Q: What does SCAN give for Ba2Ca2P2O in I4/mmm?
A: The energy of formation is -1.91 eV/atom.

Task: estimate the LDA result for TiPdNiAl intermetallic in F-43m.
Answer: density of states within about 0.2 eV of the Fermi level 0.852 states/eV per atom, mean Fermi velocity 3.037 10⁵ m/s, shear modulus (Hill average) 46.18 GPa, Young's modulus (Hill average) 128.1 GPa, elastic constant C11 216.3 GPa and elastic constant C12 175.9 GPa